First-principles data

According to hybrid DFT (HSE06), C14H17N3O4S [P-1, #2] has a theoretical band gap of 2.82 eV.